Calculated properties

## Cd₂OS (P3m1), pressurized to 2 GPa
r2SCAN results
a: 3.822 Å
lattice parameter c: 6.316 Å
ρ_calc: 5.671 g/cm^3
average nearest-neighbor distance ⟨dNN⟩: 2.268 Å
shortest O–neighbor distance in the first coordination shell: 2.170 Å
distance from O to its farthest first-shell neighbor: 2.273 Å